First-principles data

With LAK ΔSCF on r²SCAN geometries, we obtain for an O atom (neighbours Zn at 1.98 Å (which has 4 O), Zn at 1.99 Å (4 O), In at 2.19 Å (5 O), In at 2.40 Å (6 O); 2.53 Å from the defect) at interstitial H (charge -1; as H on metal; nearest metals In at 1.8 Å, In at 2.0 Å, Zn at 3.0 Å, Zn at 3.0 Å and Zn at 3.2 Å) in a-InGaZnO (In:Ga:Zn = 1:1:4) (remark: not checked against measurements; a learned potential made the glass; usually not the lowest form at this charge; includes a lasting rearrangement of the glass; without the cell's charged background, about 0.2 eV higher per unit of positive charge) a core-level O 1s binding-energy shift (relative to its element's mean in the defect-free film) of -0.76 eV.
Calculations on an O atom (bonded to 1 Al at 1.76 Å, 1 Ga at 1.99 Å and 1 In at 2.26 Å; 2.7 Å from the defect's centre; 0.6 Å into the amorphous In3GaZn2O8 from the interface) at an O vacancy (charge 0; 2.8 Å into the amorphous In3GaZn2O8 from the interface) in a stack of non-crystalline Al2O3 layer over a non-crystalline In3GaZn2O8 underlayer with HSE06 ΔSCF (remark: atoms' shifts narrowly missed their lab check; one small model of the interface; includes a wider rearrangement of the stack; not converged with the cell's size) yield a core-level O 1s binding-energy shift (relative to the mean line inside the amorphous In3GaZn2O8 without the defect) of 0.24 eV.
With r²SCAN ΔSCF, we obtain for an O atom (neighbours Ga at 1.93 Å (which has 5 O), Zn at 1.98 Å (4 O), In at 2.25 Å (5 O), In at 2.37 Å (5 O); 2.55 Å from the defect) at an O vacancy (charge 0; the missing O was bonded to 1 In, 1 Ga and 1 Zn; nearest metals Ga at 1.4 Å, In at 1.8 Å, Zn at 2.0 Å, In at 3.6 Å and In at 3.8 Å) in a-InGaZnO (In:Ga:Zn = 2:1:1) (remark: not checked against measurements; a learned potential made the glass) a core-level O 1s binding-energy shift (relative to its element's mean in the defect-free film) of -0.35 eV.
With HSE06 ΔSCF, we obtain for an O atom (bonded to 1 Si at 1.64 Å and 2 Hf at 2.15 to 2.23 Å; 2.2 Å from the defect's centre; 0.1 Å into the amorphous SiO2 from the interface) at an O vacancy with added 2 H (charge 0; 0.3 Å into the amorphous SiO2 from the interface) in a stack of m-HfO2(001)/a-SiO2 heterostructure (remark: atoms' shifts narrowly missed their lab check; one small model of the interface; atoms move off their sites; includes this model's interface dipole) a core-level O 1s binding-energy shift (relative to the mean line inside the monoclinic HfO2 without the defect) of 0.84 eV.